Computed values

[DD-r2SCAN] AlN, P_Al, most stable geometry for each charge state (remark: not checked against measurements): ΔV_rel (q = -2, E_F = E_V) = 11.5 Å3, relaxation volume (charge state -2, electron reservoir at the CBM) = -2.5 Å3, strain derivative of the defect formation energy, dE_f/dε, for biaxial tension in the (001) plane, q = -2, E_F at the VBM = -318 meV/%, rate of change of the formation energy with uniaxial-stress tensile strain along [100], q = -2, Fermi energy at the valence band edge, lowest value over orientations = -149 meV/%, formation energy change per unit tensile strain under [100] uniaxial stress, highest value over orientations, q = -2, E_F at the valence band maximum = -42 meV/%
[r2SCAN] CuAu-I ordered In0.5Ga0.5As in P-4m2, #115, Cu_Ga, ordered alloy, lowest-energy configuration for each charge state (remark: not checked against measurements): ΔV_rel (q = -1, E_F = E_V) = -6.3 Å3, relaxation volume (charge state -1, electron reservoir at the CBM) = -21.7 Å3, strain derivative of the defect formation energy, dE_f/dε, for biaxial tension in the (001) plane, q = -1, E_F at the VBM = 5 meV/%, uniaxial-stress strain coefficient of the formation energy along [100], indexed in the tetragonal cell, tensile strain positive, q = -1, Fermi energy at the valence-band edge = 3 meV/%